When Y4ScAs5 (space group I4/m) is calculated with r2SCAN meta-GGA, the minimum scandium–arsenic bond distance d_min is 2.81 Å and the minimum yttrium–arsenic bond distance d_min is 2.87 Å. We ran r2SCAN meta-GGA on Co₃Ni₂Pd (space group C2/m) and found that its 3d-projected local density of states at the Fermi level per eV per cobalt atom is 0.82, its 3d-projected local density of states at the Fermi level per eV per nickel atom is 0.83 and its 4d-projected local density of states at the Fermi level per eV per palladium atom is 0.29. We ran r2SCAN+U on Mn₁₂O₅F₁₉ (space group P1) and found that its manganese 3d occupation number per atom is 5.0, its manganese 3d band centre (filled states only, Fermi level at zero) is -3.39 eV, its oxygen 2p occupation number per atom is 5.1, its oxygen 2p band centre (filled states only, Fermi level at zero) is -3.64 eV, its fluorine 2p occupation number per atom is 5.7 and its fluorine 2p band centre (filled states only, Fermi level at zero) is -5.51 eV. We ran r2SCAN+rVV10 on the 121Sb Mössbauer effect in Zn₂Sn₂Sb₃As (space group C2) and found that its average isomer shift relative to InSb is 0.04 mm/s. We ran r2SCAN meta-GGA on Ca6CrN5 (space group P63/mcm) and found that its mean atomic volume is 17.1 Å3/atom. When Ca2HgO2Cl2 (space group C2/m) is calculated with r2SCAN meta-GGA, the G is 19.7 GPa, the elastic modulus is 52.2 GPa, the lateral contraction ratio ν is 0.32, the theoretical density is 4.39 g/cm3, the B is 45.9 GPa and the elastic anisotropy (universal index) is 2.3. We ran r2SCAN meta-GGA on Li₃(NH)(NH₂) (space group Pm) and found that its average Bader volume of Li is 3.3 Å³, its average Bader volume of N is 21.1 Å³ and its average Bader volume of H is 4.3 Å³. When Ba₃GaAlSi₂ (space group Imm2) is calculated with r2SCAN meta-GGA, the formation energy is -0.51 eV atom⁻¹.